Computed values

1. Pb<sub>3</sub>SSe<sub>2</sub> (P-3m1), (11-20) face, thickness t = 6.4 Å: DFT (r2SCAN) surface energy γ 0.6 J/m²
2. Bi<sub>3</sub>InTe<sub>6</sub> (Cmc2<sub>1</sub>), (010) face, thickness t = 7.6 Å: DFT (r2SCAN) surface energy γ 0.1 J/m²